When Fe2Co3PtNi6 in Pm (+2% biaxial strain in the (010) plane) is calculated with DFT (r2SCAN), the magnetization M is 1.32 μB per atom.

When zincblende ZnTe is calculated with HSE06@PBE, the calculated bandgap energy is 2.08 eV. When ZnTe (F-43m) is measured, the band gap is 2.26 eV (298 K).

We ran DFT (r2SCAN) on VFe in Pm-3m (remark: doubtful) and found that its Debye characteristic temperature from elastic data is 518.4 K.

We ran DFT (PBEsol) on FeCo3 in P4/mmm, no. 123 and found that its magnetization M is 1.79 μB per atom.